First-principles data

Compound, Symmetry, Functional, Result
SmMoO4Cl, No. 12, DFT-r2SCAN, ρ 4.53 g/cm^3; decomposition energy ΔEd (compound minus competing phases) -24 meV per atom
MnVO4, No. 63, DFT-r2SCAN, ρ 4.04 g/cm^3; decomposition energy ΔEd (compound minus competing phases) 37 meV per atom; cohesive energy Ec 5.52 eV atom⁻¹